crystal & space group & functional & remark & result \\
\hline
Ba1 Co1 Dy2 O5 & Immm & r2SCAN+U & has imaginary modes & most imaginary phonon frequency -48 cm-1; highest phonon frequency 823 cm-1; highest longitudinal phonon frequency at gamma 823 cm-1 \\
tetragonal calcium titanium trioxide & I4/mcm & DFT (r2SCAN) & has imaginary modes & most imaginary phonon frequency -106 cm-1; highest phonon frequency 843 cm-1 \\
As2 Ba2 O8 Sr1 & R-3m & DFT (r2SCAN) & has imaginary modes & most imaginary phonon frequency -56 cm-1; highest phonon frequency 932 cm-1; highest longitudinal phonon frequency at gamma 932 cm-1 \\
Cu1 Se3 Sn1 Y1 & Cmcm & DFT (r2SCAN) & has imaginary modes & most imaginary phonon frequency -60 cm-1; highest phonon frequency 221 cm-1; highest longitudinal phonon frequency at gamma 221 cm-1 \\
Ba1 O5 Ru1 Sr2 & Immm & DFT (r2SCAN) & has imaginary modes & most imaginary phonon frequency -55 cm-1 \\
Ca5 Nb4 O15 & P-3m1 & DFT (r2SCAN) & has imaginary modes & most imaginary phonon frequency -206 cm-1; highest phonon frequency 913 cm-1 \\
BaBi2Nb2O9 & I4/mmm & DFT (r2SCAN) & has imaginary modes & most imaginary phonon frequency -85 cm-1; highest phonon frequency 902 cm-1 \\
Sb3 Se6 Te1 & P2₁/m & r2SCAN+rVV10 & has imaginary modes & most imaginary phonon frequency -110 cm-1; highest phonon frequency 222 cm-1 \\